First-principles data

When an O vacancy holding one H in amorphous In-Si oxide (In:Si = 14:1) (charge -1, with H bonded to In at 1.88 Å, In at 1.97 Å, and 2.54 Å from the nearest O) is calculated with r2SCAN (remark: a learned potential made the glass; this method's wavenumbers just missed their lab check), the highest harmonic wavenumber of H is 1294 cm^-1 and the net atomic charge of H from Bader analysis is -0.45 e.
When the reaction Ni(dmap)2* → Ni(dmap)* + dmap* on Ni/Si-terminated NiSi(111) precovered with 10.4 O per nm² (1.54 nm² cell, dmap: 1-dimethylamino-2-propoxide) is calculated with harmonic transition-state theory on rev-vdW-DF2 (remark: this method missed its lab check on clean surfaces' barriers; the surface itself rearranges; the layer rearranges into a lower form than its reference; the layer has a lower arrangement that the search missed; the barrier may be far too high, as the path may not begin at the reactant's lowest pose; counts from the reactant's rearranged layer; the top may be too high, as its layer is in a higher form than the reactant's; may include a further rebuilding of the surface; a lower path may have been missed), the base-10 logarithm of the per-site reverse rate constant in s⁻¹ at 300 °C and unit coverages is -30.5.
We ran LDA on polar orthorhombic (Pca21) Hf0.5Zr0.5O2 with La on 3.12% of the cation sites and P on 3.12% of the cation sites (stress-free, one quasi-random Hf15Zr15LaPO64 cell, uniform polarization reversal with oxygen crossing the cation planes, through Pbcm) (remark: not checked against measurements) and found that its ferroelectric switching barrier is 151.3 meV per formula unit, its reaction energy of polarization switching, E_final − E_initial, without dopant rearrangement is 9.9 meV per formula unit and its half the switched polarization along c is 72.6 μC/cm².
We ran transition-state theory on PBEsol with r²SCAN+rVV10's prefactor on Y_1 on Ru(0001) (remark: the same calculation in r2SCAN+rVV10 missed its lab check on barriers) and found that its Γ_hop per path in the easiest direction at 25 °C is 1e+09 s⁻¹, its Γ_hop per path in the easiest direction at 100 °C is 4.7e+09 s⁻¹, its Γ_hop per path in the easiest direction at 250 °C is 2.6e+10 s⁻¹ and its Γ_hop per path in the easiest direction at 400 °C is 6.8e+10 s⁻¹.
When the gas-phase ion-pair formation e⁻ + P(iPr)3 → P(iPr)2⁻ + iPr⁺ + e⁻ is calculated with r²SCAN-D4//ωB97X-D3(BJ) (remark: not checked against measurements), the thermodynamic threshold energy at 0 K is 9.01 eV.
When the etch step (*Ge)(*Si)(*SiH)GeH + H(g) → (*Si)(*SiH)GeH2 + *Ge• (H• breaking the Ge-Ge back bond) on Si0.5Ge0.5(100)(2×1) with two H per dimer (one on each atom) (at a site with one Ge that starts bonded to H at 1.54, Si at 2.40, Si at 2.46 and Ge at 2.44 Å, whose 2.44 Å bond breaks, 1.22 nm² cell) is calculated with HSE06-D3(BJ)//r²SCAN+rVV10 (remark: not checked against measurements; one random arrangement of the alloy), the ΔE (separated reactants → product) is -0.88 eV.
We ran DD-RSH-CAM on a Pd-on-Ti substitution (PdTi) in anatase TiO2 (space group I4_1/amd) (remark: less sure for a partly filled d or f shell; a charge may not be stable) and found that its (1+/2+) thermodynamic transition level above the valence band edge is 1.40 eV, its (1+/2+) thermodynamic transition level below the conduction band edge is 3.26 eV, its (0/1+) thermodynamic transition level above the valence band edge is 1.42 eV, its (0/1+) thermodynamic transition level below the conduction band edge is 3.24 eV, its (2−/1−) thermodynamic transition level above the valence band edge is 3.69 eV and its (2−/1−) thermodynamic transition level below the conduction band edge is 0.97 eV.
When randomly located oxygen interstitial defects (O_i) in orthorhombic cobalt silicide (Co2Si) (space group Pnma) (3.1 per 100 lattice sites, begun with parallel moments) is calculated with PBEsol, the root mean square deviation (RMSD) of atomic positions from the lattice sites is 0.11 angstrom, the ε₁,max over all cells, relative to the perfect crystal at equal volume, ±2 points is 0.8 %, the average interstitial–Si coordination number is 2 and the average interstitial–Co coordination number is 4.
We ran harmonic transition-state theory on r²SCAN+rVV10//rev-vdW-DF2 on the decomposition of Al(C2H5)2(Cp)* into Al(C2H5)2* and (Cp)* on Al/Ru-terminated RuAl(110) (remark: the same calculation in rev-vdW-DF2 missed its lab check on barriers; the slab's lower magnetic state isn't used) and found that its base-10 logarithm of the per-site reverse rate constant in s⁻¹ at 300 °C and unit coverages is 7.3 and its log10 of the fraction of gas-phase collisions with the surface that lead to reaction at 300 °C is 0.0.
When the aqueous cleavage of the Si-H bond of Si(OH)-H on an edge of a ten-atom cage cut from silicon and capped with H, as on a (100) face (a cluster model of silicon) by water (helped by NH3) (3 further explicit waters, etchant at 1 mol/L, an alternative to the lowest path found, associative path) is calculated with ωB97M-V/SMD//B3LYP-D4 (remark: this method missed its lab check), the ΔG‡(25 °C, largest rise from reactants or any earlier minimum) is 76.3 kJ/mol.
When a Ga atom (bonded to 3 N at 1.85 to 1.99 Å; 1.9 Å from the defect's centre; 1.4 Å into the Al0.25Ga0.75N from the interface at the N face (000-1) of Al0.25Ga0.75N) at an N vacancy (charge +1; 0.8 Å into the Al0.25Ga0.75N from the interface at the N face (000-1) of Al0.25Ga0.75N) in a stack of Si3N4 on the polar faces of Al0.25Ga0.75N is calculated with HSE06 (remark: one small model of the interface), the Ga IAO charge (ground state) is 0.67 e.
We ran G0W0@ωB97X-D3(BJ)//ωB97X-D3(BJ) on gaseous TeMeCl (name: chloro(methyl)tellurium) (remark: not checked against measurements) and found that its vertical ionization energy from occupied level 8 (counted from the HOMO, degenerate levels as one) is 23.3 eV and its vertical ionization energy from occupied level 9 (counted from the HOMO, degenerate levels as one) is 25.1 eV.